Computed values

Compound & Space group & Theory & Result \\
\hline
rhombohedral Ba$_3$Y$_4$O$_9$ & R32, #155 & r²SCAN & crystal elongation from the Wulff construction 1.05; flatness of the equilibrium crystal habit 1; largest {hkl} Wulff area fraction 49 %; average surface energy γ$_{avg}$ of the Wulff particle 0.95 J m-2; energy of formation for a particle 5 nanometres in size -3.326 eV atom⁻¹; Wulff shape sphericity Ψ 0.92 \\
monoclinic Pb$_6$S$_5$ & C2/m, #12 & r2SCAN+rVV10 & crystal elongation from the Wulff construction 1.06; flatness of the equilibrium crystal habit 1.02; largest {hkl} Wulff area fraction 38 %; average surface energy γ$_{avg}$ of the Wulff particle 0.36 J m-2; energy of formation for a particle 5 nanometres in size -0.428 eV atom⁻¹; Wulff shape sphericity Ψ 0.90 \\
Ta13W6Pb & P4/mmm & r2SCAN+rVV10 & crystal elongation from the Wulff construction 1; flatness of the equilibrium crystal habit 1.35; largest {hkl} Wulff area fraction 25 %; average surface energy γ$_{avg}$ of the Wulff particle 2.82 J m-2; energy of formation for a particle 5 nanometres in size 0.388 eV atom⁻¹; Wulff shape sphericity Ψ 0.93 \\
cubic ordered Ga$_{0.75}$Al$_{0.25}$Sb & P$\bar{4}$3m, #215 & r2SCAN+rVV10 & crystal elongation from the Wulff construction 1; flatness of the equilibrium crystal habit 1; largest {hkl} Wulff area fraction 71 %; average surface energy γ$_{avg}$ of the Wulff particle 0.73 J m-2; energy of formation for a particle 5 nanometres in size -0.047 eV atom⁻¹; Wulff shape sphericity Ψ 0.95 \\
tetragonal MgC$_2$ & P4$_2$/mnm, #136 & r²SCAN & crystal elongation from the Wulff construction 1; flatness of the equilibrium crystal habit 1.78; largest {hkl} Wulff area fraction 47 %; average surface energy γ$_{avg}$ of the Wulff particle 0.61 J m-2; energy of formation for a particle 5 nanometres in size 0.381 eV atom⁻¹; Wulff shape sphericity Ψ 0.82 \\
tetragonal HfSiS & P4/nmm, #129 & r²SCAN & crystal elongation from the Wulff construction 1; flatness of the equilibrium crystal habit 3.53; largest {hkl} Wulff area fraction 62 %; average surface energy γ$_{avg}$ of the Wulff particle 0.78 J m-2; energy of formation for a particle 5 nanometres in size -1.137 eV atom⁻¹; Wulff shape sphericity Ψ 0.72 \\
orthorhombic YFe$_{11}$Si & Imm2, #44 & r²SCAN & crystal elongation from the Wulff construction 1.01; flatness of the equilibrium crystal habit 1.02; average surface energy γ$_{avg}$ of the Wulff particle 2.09 J m-2; energy of formation for a particle 5 nanometres in size 0.133 eV atom⁻¹; Wulff shape sphericity Ψ 0.97 \\
monoclinic Hf$_4$CN$_2$ & C2/m, #12 & r²SCAN & crystal elongation from the Wulff construction 1.01; flatness of the equilibrium crystal habit 1.2; largest {hkl} Wulff area fraction 28 %; average surface energy γ$_{avg}$ of the Wulff particle 2.14 J m-2; energy of formation for a particle 5 nanometres in size -1.139 eV atom⁻¹; Wulff shape sphericity Ψ 0.91 \\
orthorhombic La$_4$Zn$_3$O$_9$ & Pnma, #62 & r²SCAN & crystal elongation from the Wulff construction 1.05; flatness of the equilibrium crystal habit 1.06; largest {hkl} Wulff area fraction 28 %; average surface energy γ$_{avg}$ of the Wulff particle 1.05 J m-2; energy of formation for a particle 5 nanometres in size -2.743 eV atom⁻¹; Wulff shape sphericity Ψ 0.94 \\
monoclinic CaMg$_3$In$_2$ & C2/m, #12 & r2SCAN+rVV10 & crystal elongation from the Wulff construction 1.03; flatness of the equilibrium crystal habit 1.13; average surface energy γ$_{avg}$ of the Wulff particle 0.84 J m-2; energy of formation for a particle 5 nanometres in size -0.102 eV atom⁻¹; Wulff shape sphericity Ψ 0.97 \\
orthorhombic CaMg$_2$Cd$_6$ & Immm, #71 & r2SCAN+rVV10 & crystal elongation from the Wulff construction 1; flatness of the equilibrium crystal habit 1.37; largest {hkl} Wulff area fraction 40 %; average surface energy γ$_{avg}$ of the Wulff particle 0.85 J m-2; energy of formation for a particle 5 nanometres in size -0.007 eV atom⁻¹; Wulff shape sphericity Ψ 0.94 \\
CsBe6Si9P15 & Cmcm & r2SCAN+rVV10 & crystal elongation from the Wulff construction 1.05; flatness of the equilibrium crystal habit 3.37; largest {hkl} Wulff area fraction 64 %; average surface energy γ$_{avg}$ of the Wulff particle 0.71 J m-2; energy of formation for a particle 5 nanometres in size -0.286 eV atom⁻¹; Wulff shape sphericity Ψ 0.70 \\
monoclinic Sc$_5$SiTe$_5$ & C2/m, #12 & r2SCAN+rVV10 & crystal elongation from the Wulff construction 1.13; flatness of the equilibrium crystal habit 1.09; largest {hkl} Wulff area fraction 36 %; average surface energy γ$_{avg}$ of the Wulff particle 0.62 J m-2; energy of formation for a particle 5 nanometres in size -1.168 eV atom⁻¹; Wulff shape sphericity Ψ 0.83 \\
trigonal Sn$_3$Te$_2$Se & P$\bar{3}$m1, #164 & r2SCAN+rVV10 & crystal elongation from the Wulff construction 1; flatness of the equilibrium crystal habit 1; largest {hkl} Wulff area fraction 35 %; average surface energy γ$_{avg}$ of the Wulff particle 0.36 J m-2; energy of formation for a particle 5 nanometres in size -0.247 eV atom⁻¹; Wulff shape sphericity Ψ 0.96 \\
RbTi3N4 & P63/mmc & r²SCAN & crystal elongation from the Wulff construction 1; flatness of the equilibrium crystal habit 5.88; largest {hkl} Wulff area fraction 77 %; average surface energy γ$_{avg}$ of the Wulff particle 0.47 J m-2; energy of formation for a particle 5 nanometres in size -1.397 eV atom⁻¹ \\
monoclinic Y$_2$Zr$_2$N$_3$ & C2/m, #12 & r²SCAN & crystal elongation from the Wulff construction 1.18; flatness of the equilibrium crystal habit 1; largest {hkl} Wulff area fraction 67 %; average surface energy γ$_{avg}$ of the Wulff particle 1.40 J m-2; energy of formation for a particle 5 nanometres in size -1.477 eV atom⁻¹; Wulff shape sphericity Ψ 0.83 \\